When LiNaS [No. 131] is calculated with SCAN+rVV10 (remark: doubtful), the hole mass (harmonic mean over directions) is 0.963 m_e.

When SnIn2ZnO6 [No. 148] is calculated with vdW-DF (remark: doubtful), the hole mass (harmonic mean over directions) is 1.815 m_e.

When Mg3Pb3Se5Te [P3m1] is calculated with r2SCAN, the hole mass (harmonic mean over directions) is 0.977 m_e.

When La2C2P4ClF [No. 6] is calculated with r²SCAN+SOC (remark: doubtful: the gap is so narrow that the bands may be inverted), the hole mass (harmonic mean over directions) is 0.301 m_e.

We ran vdW-DF3-opt2 on Ca2PN3 [Cmc21] and found that its hole mass (harmonic mean over directions) is 1.793 m_e.

When SnPb2CaTe4 [No. 10] is calculated with PBEsol (remark: doubtful), the hole mass (harmonic mean over directions) is 0.075 m_e.

When Mo3WO12 [P4] is calculated with r²SCAN+rVV10, the hole mass (harmonic mean over directions) is 1.115 m_e.

We ran PBEsol on B2Sc3N5 [R3m] and found that its hole mass (harmonic mean over directions) is 4.866 m_e.

We ran PBEsol on InScN2 [No. 59] and found that its hole mass (harmonic mean over directions) is 0.573 m_e, its shear modulus (Hill average) is 114.3 GPa, its Young's modulus (Hill average) is 286.6 GPa, its Poisson's ratio (Hill average) is 0.254 and its longitudinal speed of sound in a polycrystal is 7.257 km/s.

We ran r2SCAN on InCd2LiSe2S2 [No. 42] and found that its hole mass (harmonic mean over directions) is 0.452 m_e.

We ran PBEsol on Ba4Li3AgP4 [Imm2] and found that its hole mass (harmonic mean over directions) is 0.310 m_e, its shear modulus (Hill average) is 32.21 GPa, its Young's modulus (Hill average) is 78.48 GPa, its highest zone-centre vibration of the computed cell is 377.4 cm⁻¹, its energy of mixing from BaAgP and BaLiP in the P63/mmc structure is -0.002 meV/atom and its Poisson's ratio (Hill average) is 0.218.

When TiZrBa2N4 [No. 99] is calculated with MN15-L, the hole mass (harmonic mean over directions) is 0.543 m_e.

When Ge2STeSe2 [No. 8] is calculated with r²SCAN+rVV10 (remark: doubtful), the hole mass (harmonic mean over directions) is 1.659 m_e.

When LuBr2Cl [No. 1] is calculated with optB88-vdW, the hole mass (harmonic mean over directions) is 1.136 m_e, the shear modulus (Hill average) is 6.93 GPa, the Young's modulus (Hill average) is 17.73 GPa and the Poisson's ratio (Hill average) is 0.279.

We ran PBEsol on Al2SrC2 [No. 164] and found that its hole mass (harmonic mean over directions) is 0.448 m_e, its shear modulus (Hill average) is 104.7 GPa, its Young's modulus (Hill average) is 243.9 GPa, its elastic constant C11 is 269.3 GPa and its elastic constant C12 is 51.39 GPa.

When VTaLa2O8 [No. 119] is calculated with r2SCAN (remark: doubtful), the hole mass (harmonic mean over directions) is 1.748 m_e.

When CdMgBe2Se4 [No. 82] is calculated with r2SCAN (remark: doubtful: two programs disagree under PBEsol), the hole mass (harmonic mean over directions) is 0.407 m_e.

When In3GaSe4I4 [P1] is calculated with rVV10, the hole mass (harmonic mean over directions) is 0.379 m_e, the shear modulus (Hill average) is 7.95 GPa, the Young's modulus (Hill average) is 20.89 GPa, the highest zone-centre vibration of the computed cell is 230.2 cm⁻¹, the energy of mixing from GaSeI and InSeI in the C2/m structure is 3.499 meV/atom and the Poisson's ratio (Hill average) is 0.315.

When Ag2BaSiSTe3 [No. 8] is calculated with r2SCAN, the hole mass (harmonic mean over directions) is 0.468 m_e.

When AlTl2H5 [No. 123] is calculated with WC, the hole mass (harmonic mean over directions) is 0.368 m_e.

When Sn2S5 [No. 12] is calculated with r2SCAN, the hole mass (harmonic mean over directions) is 0.661 m_e.

When MgAs2P2 [No. 14] is calculated with BEEF-vdW (remark: doubtful: the gap is so narrow that the bands may be inverted), the hole mass (harmonic mean over directions) is 0.288 m_e.

We ran TM on In2Ge2ScGaS6 [No. 5] and found that its hole mass (harmonic mean over directions) is 0.470 m_e.

We ran r²SCAN+rVV10 on Zn6S3SeTe2 [P3m1] and found that its hole mass (harmonic mean over directions) is 0.316 m_e.

We ran mTASK on In2YNaI6 [No. 146] and found that its hole mass (harmonic mean over directions) is 1.551 m_e.

We ran r2SCAN on HfAu3NaTe4 [No. 215] and found that its hole mass (harmonic mean over directions) is 0.329 m_e.

When GaKGeS4 [No. 82] is calculated with r²SCAN+D3(BJ) (remark: doubtful), the hole mass (harmonic mean over directions) is 1.923 m_e.

When FrTl2NbSe4 [I-42m] is calculated with mBEEF, the hole mass (harmonic mean over directions) is 0.724 m_e.

When SnPb2I6 [No. 12] is calculated with LDA (VWN), the hole mass (harmonic mean over directions) is 1.264 m_e.

We ran r2SCAN on CaMg2BiAs [P3m1] and found that its hole mass (harmonic mean over directions) is 0.227 m_e, its shear modulus (Hill average) is 31.54 GPa, its Young's modulus (Hill average) is 77.03 GPa, its elastic constant C11 is 89.61 GPa and its elastic constant C12 is 31.67 GPa.

When Al2InP2Sb [No. 8] is calculated with TASK (remark: doubtful), the hole mass (harmonic mean over directions) is 0.276 m_e.

When Sb2S5 (antimony pentasulfide) [No. 43] is calculated with BLYP, the hole mass (harmonic mean over directions) is 1.461 m_e.